Calculated properties

With DFT-PBE, we obtain for tetragonal ordered AlP0.5As0.5 (space group P-4m2, tetragonal) (in the unit cell of Ga2PAs) an average nearest-neighbour interatomic distance of 2.421 Å and an average nearest-neighbor distance at the 4-coordinate Al site of 2.436 Å.

Calculations on trigonal ZnCdMgSe3 (space group P3m1, trigonal) (in the unit cell of MgCdZnS3) with DFT-PBEsol yield an average nearest-neighbour interatomic distance of 2.577 Å and an average nearest-neighbor distance at the 6-coordinate Se site of 2.606 Å.

Calculations on dolomite-type Mg0.5Cd0.5CO3 (-1.5% biaxial strain in (0001), no Poisson relaxation) with DFT-PBE yield an average nearest-neighbour interatomic distance of 1.476 Å, a minimum first-shell coordination distance d_min of C of 1.295 Å and a largest C–ligand distance in the first coordination shell of 1.295 Å.

With DFT-PBEsol, we obtain for rhombohedral ordered Cd0.5Zn0.5SnO3 (space group R3, rhombohedral) (-2.25% biaxial strain in (10-10), no Poisson relaxation) an average nearest-neighbour interatomic distance of 2.035 Å, a minimum first-shell coordination distance d_min of Cd of 2.161 Å and a largest Cd–ligand distance in the first coordination shell of 2.452 Å.

Calculations on rhombohedral Ca2Si3C (space group R32, rhombohedral) (uniaxial strain ∥ [1-100]: +2.4%, transverse dimensions constant) with DFT-PBE yield an average nearest-neighbour interatomic distance of 2.315 Å, a minimum first-shell coordination distance d_min of Si of 1.976 Å and a largest Si–ligand distance in the first coordination shell of 1.985 Å.

With PBE+D3(BJ), we obtain for trigonal HfSeTe (space group P3m1, trigonal) (uniaxial strain ∥ [1-100]: +3%, transverse dimensions constant) an average nearest-neighbour interatomic distance of 2.737 Å, a minimum first-shell coordination distance d_min of Te of 2.884 Å and a largest Te–ligand distance in the first coordination shell of 2.903 Å.

Calculations on a sheet of ZrPtS2Se2 (on the lattice of ZrSnS2Se2) with DFT-PBEsol yield an average nearest-neighbour interatomic distance of 2.486 Å, a vertical distance between the top and bottom atoms of 2.995 Å and an average nearest-neighbor distance at the 6-coordinate Pt site of 2.491 Å.

Calculations on ScNbO4 (space group Pmn21) (-3% uniaxial strain along [001], other dimensions held) with DFT-PBEsol yield an average nearest-neighbour interatomic distance of 1.953 Å, a minimum first-shell coordination distance d_min of O of 1.838 Å and a largest O–ligand distance in the first coordination shell of 2.124 Å.

With DFT-r2SCAN, we obtain for hexagonal Ag2CO3 (space group P6_3/mmc, hexagonal) (in the unit cell of Na2CO3) an average nearest-neighbour interatomic distance of 1.675 Å and an average nearest-neighbor distance at the 6-coordinate Ag site of 2.462 Å.

Calculations on tetragonal Ti2AlLiO6 (space group P4/mmm, tetragonal) (in the unit cell of LiAlZr2O6) with DFT-PBE yield an average nearest-neighbour interatomic distance of 2.149 Å and an average nearest-neighbor distance at the 6-coordinate Ti site of 2.048 Å.

With PBE+D3(BJ), we obtain for MgSnO2 (space group P4mm) (on the lattice of CdSnO2) an average nearest-neighbour interatomic distance of 2.080 Å and an average nearest-neighbor distance at the 4-coordinate Mg site of 2.026 Å.

With DFT-PBE, we obtain for orthorhombic Al2CuMg (space group Cmcm, orthorhombic) (+2.25% shear deformation between [100] and [010]) an average nearest-neighbour interatomic distance of 2.547 Å, a minimum first-shell coordination distance d_min of Al of 2.513 Å and a largest Al–ligand distance in the first coordination shell of 3.161 Å.

Calculations on monoclinic SbAs7 (space group Pm, monoclinic) (+1.5% biaxial strain in (100), no Poisson relaxation) with PBE+D3(BJ) yield an average nearest-neighbour interatomic distance of 2.567 Å, a minimum first-shell coordination distance d_min of Sb of 2.704 Å and a largest Sb–ligand distance in the first coordination shell of 2.708 Å.

Calculations on tetragonal ordered Sc0.6Ga0.4N (space group I4/mmm, tetragonal) (in the unit cell of Sc3In2N5) with DFT-PBEsol yield an average nearest-neighbour interatomic distance of 2.241 Å and an average nearest-neighbor distance at the 6-coordinate Ga site of 2.267 Å.

With DFT-PBE, we obtain for a freestanding sheet of ScGe2SbS5 (both in-plane lattice constants changed by +2%) an average nearest-neighbour interatomic distance of 2.666 Å, a vertical distance between the top and bottom atoms of 12.25 Å, a minimum first-shell coordination distance d_min of Sc of 2.513 Å and a largest Sc–ligand distance in the first coordination shell of 2.812 Å.

Calculations on rhombohedral GaIn2YO6 (space group R3, rhombohedral) (in the unit cell of BiIn2GaO6) with DFT-PBE yield an average nearest-neighbour interatomic distance of 2.107 Å and an average nearest-neighbor distance at the 6-coordinate Y site of 2.312 Å.

With DFT-PBEsol, we obtain for tetragonal HfO2 (space group P4_2/mnm, tetragonal) (in the unit cell of NbO2) an average nearest-neighbour interatomic distance of 2.018 Å and an average nearest-neighbor distance at the 6-coordinate Hf site of 2.035 Å.

With DFT-r2SCAN, we obtain for Na2H3CO4F (space group P21/m) (+2% biaxial strain in the (010) plane, other dimensions held) an average nearest-neighbour interatomic distance of 1.366 Å, a minimum first-shell coordination distance d_min of Na of 2.348 Å and a largest Na–ligand distance in the first coordination shell of 2.537 Å.

With DFT-PBE, we obtain for orthorhombic Co3Fe5 (space group Cmmm, orthorhombic) (+1.5% biaxial strain in (001), no Poisson relaxation) an average nearest-neighbour interatomic distance of 2.461 Å, a minimum first-shell coordination distance d_min of Fe of 2.460 Å and a largest Fe–ligand distance in the first coordination shell of 2.502 Å.

With DFT-r2SCAN, we obtain for hexagonal NbMo2N3 (space group P-6, hexagonal) (uniaxial strain ∥ [0001]: +1.5%, transverse dimensions constant) an average nearest-neighbour interatomic distance of 2.040 Å, a minimum first-shell coordination distance d_min of N of 1.975 Å and a largest N–ligand distance in the first coordination shell of 2.177 Å.

Calculations on a freestanding sheet of GaNaSeTe with DFT-PBEsol yield an average nearest-neighbour interatomic distance of 2.735 Å, a vertical distance between the top and bottom atoms of 5.954 Å, a unit-cell parameter a of 4.021 Å and an average nearest-neighbor distance at the 4-coordinate Na site of 2.875 Å.

Calculations on a sheet of TiSSe (on the lattice of SnSSe) with DFT-PBE yield an average nearest-neighbour interatomic distance of 2.428 Å, a vertical distance between the top and bottom atoms of 2.830 Å and an average nearest-neighbor distance at the 6-coordinate Ti site of 2.571 Å.

Calculations on a freestanding sheet of SnTiSe4 (both in-plane lattice constants changed by +3.2%) with DFT-PBEsol yield an average nearest-neighbour interatomic distance of 2.605 Å, a vertical distance between the top and bottom atoms of 3.045 Å, a minimum first-shell coordination distance d_min of Sn of 2.710 Å and a largest Sn–ligand distance in the first coordination shell of 2.778 Å.

With DFT-PBEsol, we obtain for HfSnS4 (space group Pc) (on the lattice of HfTiS4) an average nearest-neighbour interatomic distance of 2.467 Å and an average nearest-neighbor distance at the 7-coordinate Sn site of 2.655 Å.

With r2SCAN+D3(BJ), we obtain for orthorhombic GaBN2 (space group Pmm2, orthorhombic) (in the unit cell of AlBN2) an average nearest-neighbour interatomic distance of 1.538 Å and an average nearest-neighbor distance at the 3-coordinate Ga site of 1.772 Å.

Calculations on orthorhombic ordered Sn0.25Ge0.25Si0.5O2 (space group Imm2, orthorhombic) (+2.4% biaxial strain in (100), no Poisson relaxation) with DFT-PBEsol yield an average nearest-neighbour interatomic distance of 1.836 Å, a minimum first-shell coordination distance d_min of Ge of 1.897 Å and a largest Ge–ligand distance in the first coordination shell of 1.968 Å.

With DFT-r2SCAN, we obtain for Pa3Sb4 (space group I-43d) (+1% uniaxial strain along [110], other dimensions held) an average nearest-neighbour interatomic distance of 3.125 Å, a minimum first-shell coordination distance d_min of Sb of 3.122 Å and a largest Sb–ligand distance in the first coordination shell of 3.466 Å.

With DFT-PBEsol, we obtain for hexagonal Y3CuS3TeSe (space group P-6, hexagonal) (in the unit cell of NaY3S3TeSe) an average nearest-neighbour interatomic distance of 2.508 Å and an average nearest-neighbor distance at the 3-coordinate Cu site of 2.229 Å.

Calculations on a freestanding sheet of InTe (both in-plane lattice constants changed by +1%) with DFT-PBE yield an average nearest-neighbour interatomic distance of 2.859 Å, a vertical distance between the top and bottom atoms of 5.557 Å, a minimum first-shell coordination distance d_min of Te of 2.894 Å and a largest Te–ligand distance in the first coordination shell of 2.894 Å.

With DFT-PBE, we obtain for rhombohedral SnSi6C7 (space group R3m, rhombohedral) (+6.75% shear deformation between [0001] and [1-100]) an average nearest-neighbour interatomic distance of 1.903 Å, a minimum first-shell coordination distance d_min of Si of 1.850 Å and a largest Si–ligand distance in the first coordination shell of 1.963 Å.

With DFT-PBEsol, we obtain for rhombohedral ZnSiN2 (space group R3m, rhombohedral) (uniaxial strain ∥ [11-20]: -2.25%, transverse dimensions constant) an average nearest-neighbour interatomic distance of 1.767 Å, a minimum first-shell coordination distance d_min of N of 1.648 Å and a largest N–ligand distance in the first coordination shell of 2.074 Å.

Calculations on SiC (space group R-3m) (+1.6% uniaxial strain along [11-20], other dimensions held) with DFT-PBE yield an average nearest-neighbour interatomic distance of 1.765 Å, a minimum first-shell coordination distance d_min of C of 1.617 Å and a largest C–ligand distance in the first coordination shell of 1.617 Å.